DFT results

Formula  Space group  Case  measured  Functional  Remark  Conduction band minimum below the vacuum level [eV]
BiSbSeTe2  C2/m  sheet, 2 layers  -  r2SCAN+rVV10  -  4.44
BeSnP2 (beryllium tin phosphide)  -  (110) slab, about 10 Å thick, orientation given in the ordered crystal's axes, with arsenic in place of the outermost phosphorus  -  PBEsol  -  4.69
SnSiO4  Cmmm  (010) surface, 6.5 Å film  -  PW91  -  6.29
GaAlN2  P3m1  (11-20) surface, 7.9 Å film  -  r2SCAN+D3(BJ)  -  3.41
CuPt-ordered In2PAs  -  (11-20) facet, thickness t = 4.2 Å  -  PBE  -  3.58
CaMoO4  I41/a  (001) surface, 11.1 Å film  -  LDA  -  4.34
NaLi2Sc3N3Cl3  Cm  (010) facet, thickness t = 15.0 Å  -  PBE  -  1.78
Sb2Ge3O9  -  Si substituting for Ge in a sheet, 1 in 6  -  revTPSS  -  2.09
α-cristobalite silica  -  (100) facet, thickness t = 5.1 Å  SiO2 (amorphous): electron affinity 0.9 eV (300 K, approximate)  PBE  -  2.86
sodium yttrium sulfide  R-3m  (11-20) facet, thickness t = 3.9 Å  -  PBE  -  2.48
Sc2F3Br3  -  Se substituting for Br in a sheet, 1 in 12  -  PBE  doubtful  5.19
Cs2Au2Br3Cl3  Fmm2  (110) facet, thickness t = 12.0 Å  -  PBE  doubtful: the k-mesh, or the interpolation on it, may be too coarse  5.39
InAlSbAs  P3m1  (11-20) surface, 6.6 Å film  -  r2SCAN+D3(BJ)-ATM  -  4.28
CdZn4S4Se  R3m  (11-20) facet, thickness t = 5.9 Å  -  PBEsol  -  3.67
Sb2SeTe2  R3m  2D sheet, 1L  -  LDA  doubtful  4.89
HfPt2S6 (hafnium platinum sulfide)  C2/m  2D sheet, 2-layer slab  -  PBE+D3(BJ)  -  4.85
InGaAl2N4 (indium gallium aluminum nitride)  I-4  (100) facet, thickness t = 9.1 Å  -  PBEsol  -  4.33
PbSnO2  P4/nmm  sheet, 2 layers  -  PBE+D3(BJ)  -  3.58
calcium sulfate  F-43m  (110) facet, thickness t = 9.0 Å  -  r2SCAN  -  2.11
TaNbP2 (tantalum niobium phosphide)  Pc  (010) facet, thickness t = 14.1 Å  -  r2SCAN  -  3.79
Ca3BN3  P4/mmm  (110) facet, thickness t = 10.1 Å  -  LDA  -  2.42
GeSb2Se2Te2  R3m  sheet, 2 layers  -  rev-vdW-DF2  doubtful  4.75
TiNiSi (titanium nickel silicide)  F-43m  (110) facet, thickness t = 9.9 Å  -  PBEsol  -  4.16
NaTaO3  Cmcm  (100) surface, 7.2 Å film  -  MS2  -  3.39